| compound | system | theory | remark | reaction energy relative to isolated adsorbed species, without coadsorbate interactions [eV] |
|---|---|---|---|---|
| reaction MoCp2* + H* → Mo(Cp)* + CpH* on Mo(111) | - | r2SCAN+rVV10//rev-vdW-DF2 | this method puts whole depositions too far uphill | 0.07 |
| reaction Ru(CH2CHCHCH2)(PhEt)* + O* → Ru(CH2CHCCH2)(PhEt)* + OH* on Ru(10-15) | PhEt: ethylbenzene | r2SCAN+rVV10//rev-vdW-DF2 | this method puts whole depositions too far uphill | -1.18 |